First-principles data

compound; space group; case; functional; remark; result
AlN; -; hafnium dopant on an aluminum site, ground-state configuration in each charge state; DD-r2SCAN; not checked against measurements; "lowest eigenvalue of the elastic dipole tensor in charge state 0 (positive for lattice expansion) 11.8 eV; intermediate eigenvalue of the elastic dipole tensor in charge state 0 (positive for lattice expansion) 13.2 eV; P_1 in the 0 charge state (elastic dipole principal values ordered P_1 ≥ P_2 ≥ P_3, positive for dilatation of the crystal) 14.7 eV"
HfO₂; Pca2₁, no. 29; carbon dopant on an oxygen site, ground-state configuration in each charge state; r2SCAN; "the supercell may bias an open shell's anisotropy; not checked against measurements"; "minimum eigenvalue of the elastic dipole tensor P(q = +1), electron chemical potential at the VBM (positive for a defect that expands the host) -9.3 eV; median eigenvalue of P_ij for q = +1 and E_F = E_v (positive = lattice expansion) 8.3 eV; largest principal value of the elastic dipole tensor in charge state +1 with the Fermi level at the VBM (positive for lattice expansion) 16.2 eV"
ordered Hf₀.₅Zr₀.₅O₂; Pc, no. 7; titanium dopant on a hafnium site, chemically ordered alloy, most stable configuration at every charge state; HSE06; not checked against measurements; "lowest eigenvalue of the elastic dipole tensor in charge state 0 (positive for lattice expansion) -7.5 eV; intermediate eigenvalue of the elastic dipole tensor in charge state 0 (positive for lattice expansion) -5.3 eV; P_1 in the 0 charge state (elastic dipole principal values ordered P_1 ≥ P_2 ≥ P_3, positive for dilatation of the crystal) -1.7 eV"
MgO; -; chromium dopant on a magnesium site, ground-state configuration in each charge state; HSE06; "the supercell may bias an open shell's anisotropy; not checked against measurements"; "lowest eigenvalue of the elastic dipole tensor in charge state 0 (positive for lattice expansion) 0.8 eV; intermediate eigenvalue of the elastic dipole tensor in charge state 0 (positive for lattice expansion) 0.8 eV; P_1 in the 0 charge state (elastic dipole principal values ordered P_1 ≥ P_2 ≥ P_3, positive for dilatation of the crystal) 7.6 eV"
beta-Ga₂O₃; C2/m, no. 12; technetium dopant on a gallium site, ground-state configuration in each charge state; HSE06; "the supercell may bias an open shell's anisotropy; not checked against measurements"; "minimum eigenvalue of the elastic dipole tensor P(q = +2), electron chemical potential at the VBM (positive for a defect that expands the host) 1.7 eV; median eigenvalue of P_ij for q = +2 and E_F = E_v (positive = lattice expansion) 4.1 eV; largest principal value of the elastic dipole tensor in charge state +2 with the Fermi level at the VBM (positive for lattice expansion) 6.5 eV"
theta-TaN; -; silver dopant on a tantalum site; PBEsol; not checked against measurements; "P_min, lowest principal value of the elastic dipole tensor P_ij (P > 0 for expansion) -2.5 eV; P_2, elastic dipole tensor eigenvalue with P_1 ≤ P_2 ≤ P_3 (positive for expansion) 8.1 eV; largest eigenvalue of the defect force-dipole tensor (positive when the defect expands the lattice) 8.1 eV"
cubic CaF₂; -; oxygen dopant on a fluorine site, ground-state configuration in each charge state; r2SCAN; "the supercell may bias an open shell's anisotropy; not checked against measurements"; "lowest eigenvalue of the elastic dipole tensor in charge state 0 (positive for lattice expansion) -1.8 eV; intermediate eigenvalue of the elastic dipole tensor in charge state 0 (positive for lattice expansion) 2.7 eV; P_1 in the 0 charge state (elastic dipole principal values ordered P_1 ≥ P_2 ≥ P_3, positive for dilatation of the crystal) 2.7 eV"
Si; -; arsenic–arsenic complex (As_Si–As_Si), ground-state configuration in each charge state; HSEsol; the pair may not be bound; "minimum eigenvalue of the elastic dipole tensor P(q = +2), electron chemical potential at the VBM (positive for a defect that expands the host) 3.1 eV; median eigenvalue of P_ij for q = +2 and E_F = E_v (positive = lattice expansion) 3.1 eV; largest principal value of the elastic dipole tensor in charge state +2 with the Fermi level at the VBM (positive for lattice expansion) 3.4 eV"
alpha-Al₂O₃; -; aluminum self-interstitial, ground-state configuration in each charge state; r2SCAN; not checked against measurements; "minimum eigenvalue of the elastic dipole tensor P(q = +1), electron chemical potential at the VBM (positive for a defect that expands the host) 29.3 eV; median eigenvalue of P_ij for q = +1 and E_F = E_v (positive = lattice expansion) 29.3 eV; largest principal value of the elastic dipole tensor in charge state +1 with the Fermi level at the VBM (positive for lattice expansion) 44.5 eV"
α-quartz SiO2; P3221; Tc on Si's site, in its lowest form at each charge; r2SCAN; "the supercell may bias an open shell's anisotropy; not checked against measurements"; "minimum eigenvalue of the elastic dipole tensor P(q = -1), electron chemical potential at the VBM (positive for a defect that expands the host) 2.7 eV; median eigenvalue of P_ij for q = -1 and E_F = E_v (positive = lattice expansion) 6.3 eV; largest principal value of the elastic dipole tensor in charge state -1 with the Fermi level at the VBM (positive for lattice expansion) 12.9 eV"
4H-SiC; -; nitrogen–vacancy complex (N_C–V_C), minimum-energy geometry along the jump path; r2SCAN; "a rival form or path lies close; not checked against measurements"; "minimum eigenvalue of the elastic dipole tensor P(q = -1), electron chemical potential at the VBM (positive for a defect that expands the host) -25.9 eV; median eigenvalue of P_ij for q = -1 and E_F = E_v (positive = lattice expansion) 2.2 eV; largest principal value of the elastic dipole tensor in charge state -1 with the Fermi level at the VBM (positive for lattice expansion) 17.1 eV"
C; Fd-3m; Al on C's site next to B on C's site, in its lowest form at each charge; r2SCAN; -; "minimum eigenvalue of the elastic dipole tensor P(q = -1), electron chemical potential at the VBM (positive for a defect that expands the host) 24.7 eV; median eigenvalue of P_ij for q = -1 and E_F = E_v (positive = lattice expansion) 36.7 eV; largest principal value of the elastic dipole tensor in charge state -1 with the Fermi level at the VBM (positive for lattice expansion) 36.7 eV"
hexagonal La2O3; P-3m1; Ge on La's site next to a vacancy of O, in its lowest form at each charge; HSE06; not checked against measurements; "minimum eigenvalue of the elastic dipole tensor P(q = +1), electron chemical potential at the VBM (positive for a defect that expands the host) -6.8 eV; median eigenvalue of P_ij for q = +1 and E_F = E_v (positive = lattice expansion) -5.2 eV; largest principal value of the elastic dipole tensor in charge state +1 with the Fermi level at the VBM (positive for lattice expansion) 5.4 eV"
C54 TiSi₂; Fddd, no. 70; zinc–vacancy complex (Zn_Ti–V_Ti), minimum-energy geometry along the jump path; r2SCAN; not checked against measurements; "P_min, lowest principal value of the elastic dipole tensor P_ij (P > 0 for expansion) -7.4 eV; P_2, elastic dipole tensor eigenvalue with P_1 ≤ P_2 ≤ P_3 (positive for expansion) 0.3 eV; largest eigenvalue of the defect force-dipole tensor (positive when the defect expands the lattice) 2.8 eV"
B20 CoSi; P213; Ga on Co's site; PBEsol; not checked against measurements; "P_min, lowest principal value of the elastic dipole tensor P_ij (P > 0 for expansion) 9.8 eV; P_2, elastic dipole tensor eigenvalue with P_1 ≤ P_2 ≤ P_3 (positive for expansion) 9.8 eV; largest eigenvalue of the defect force-dipole tensor (positive when the defect expands the lattice) 13.4 eV"
GaN; -; nitrogen self-interstitial, ground-state configuration in each charge state; HSE06; not checked against measurements; "minimum eigenvalue of the elastic dipole tensor P(q = -1), electron chemical potential at the VBM (positive for a defect that expands the host) 10.9 eV; median eigenvalue of P_ij for q = -1 and E_F = E_v (positive = lattice expansion) 12.1 eV; largest principal value of the elastic dipole tensor in charge state -1 with the Fermi level at the VBM (positive for lattice expansion) 23.3 eV"
fluorite-type CoSi2; Fm-3m; W on Co's site next to a vacancy of Co, in the lowest form on its migration path; PBEsol; not checked against measurements; "P_min, lowest principal value of the elastic dipole tensor P_ij (P > 0 for expansion) 3.9 eV; P_2, elastic dipole tensor eigenvalue with P_1 ≤ P_2 ≤ P_3 (positive for expansion) 8.3 eV; largest eigenvalue of the defect force-dipole tensor (positive when the defect expands the lattice) 8.9 eV"
zinc-blende Si₀.₅Ge₀.₅; F4̄3m, no. 216; fluorine–oxygen complex (Fᵢ–Oᵢ), chemically ordered alloy, most stable configuration at every charge state; r2SCAN; not checked against measurements; "minimum eigenvalue of the elastic dipole tensor P(q = +1), electron chemical potential at the VBM (positive for a defect that expands the host) 7.0 eV; median eigenvalue of P_ij for q = +1 and E_F = E_v (positive = lattice expansion) 13.0 eV; largest principal value of the elastic dipole tensor in charge state +1 with the Fermi level at the VBM (positive for lattice expansion) 16.6 eV"
ZnO; -; sodium–vacancy complex (Na_Zn–V_O), ground-state configuration in each charge state; r2SCAN; not checked against measurements; "minimum eigenvalue of the elastic dipole tensor P(q = -1), electron chemical potential at the VBM (positive for a defect that expands the host) -5.9 eV; median eigenvalue of P_ij for q = -1 and E_F = E_v (positive = lattice expansion) -5.8 eV; largest principal value of the elastic dipole tensor in charge state -1 with the Fermi level at the VBM (positive for lattice expansion) -2.2 eV"
C-type Y₂O₃; -; nitrogen dopant on an oxygen site, ground-state configuration in each charge state; DD-r2SCAN; "the supercell may bias an open shell's anisotropy; not checked against measurements"; "lowest eigenvalue of the elastic dipole tensor in charge state 0 (positive for lattice expansion) 0.8 eV; intermediate eigenvalue of the elastic dipole tensor in charge state 0 (positive for lattice expansion) 2.7 eV; P_1 in the 0 charge state (elastic dipole principal values ordered P_1 ≥ P_2 ≥ P_3, positive for dilatation of the crystal) 5.2 eV"
tetragonal rutile SnO₂; -; tungsten dopant on a tin site, ground-state configuration in each charge state; DD-r2SCAN; not checked against measurements; "minimum eigenvalue of the elastic dipole tensor P(q = +2), electron chemical potential at the VBM (positive for a defect that expands the host) -10.9 eV; median eigenvalue of P_ij for q = +2 and E_F = E_v (positive = lattice expansion) -6.1 eV; largest principal value of the elastic dipole tensor in charge state +2 with the Fermi level at the VBM (positive for lattice expansion) 0.3 eV"
HfSiO₄; I4₁/amd, no. 141; silicon antisite on the hafnium site, ground-state configuration in each charge state; HSE06; not checked against measurements; "lowest eigenvalue of the elastic dipole tensor in charge state 0 (positive for lattice expansion) -19.2 eV; intermediate eigenvalue of the elastic dipole tensor in charge state 0 (positive for lattice expansion) -15.1 eV; P_1 in the 0 charge state (elastic dipole principal values ordered P_1 ≥ P_2 ≥ P_3, positive for dilatation of the crystal) 3.2 eV"
InP; -; hydrogen in an interstitial position, minimum-energy geometry along the jump path; r2SCAN; this method missed its lab check; "minimum eigenvalue of the elastic dipole tensor P(q = +1), electron chemical potential at the VBM (positive for a defect that expands the host) 5.1 eV; median eigenvalue of P_ij for q = +1 and E_F = E_v (positive = lattice expansion) 5.1 eV; largest principal value of the elastic dipole tensor in charge state +1 with the Fermi level at the VBM (positive for lattice expansion) 7.8 eV"
monoclinic ZrO₂; -; tantalum dopant on a zirconium site, ground-state configuration in each charge state; HSE06; not checked against measurements; "minimum eigenvalue of the elastic dipole tensor P(q = +1), electron chemical potential at the VBM (positive for a defect that expands the host) -8.4 eV; median eigenvalue of P_ij for q = +1 and E_F = E_v (positive = lattice expansion) -4.9 eV; largest principal value of the elastic dipole tensor in charge state +1 with the Fermi level at the VBM (positive for lattice expansion) -2.1 eV"